Computed values

crystal	space group	case	method	remark	initial-state ΔBE(O 1s) vs. defect-free crystal (single atom at r = 2.0 Å from defect center) [eV]	initial-state ΔBE(O 1s) vs. defect-free crystal (single atom at r = 2.2 Å from defect center) [eV]	initial-state ΔBE(O 1s) vs. defect-free crystal (single atom at r = 2.5 Å from defect center) [eV]	initial-state ΔBE(O 1s) vs. defect-free crystal (single atom at r = 2.6 Å from defect center) [eV]	initial-state ΔBE(O 1s) vs. defect-free crystal (single atom at r = 2.7 Å from defect center) [eV]	initial-state ΔBE(O 1s) vs. defect-free crystal (single atom at r = 3.0 Å from defect center) [eV]
monoclinic ZrO2	#14	complex formed by C at the O position and a H interstitial defect, +3 charge state, on the oxygen site with 3 zirconium neighbors between 2.05 and 2.16 Å	DFT-r2SCAN	such values missed their lab check	2.14	2.07	0.51	0.66	0.74	0.82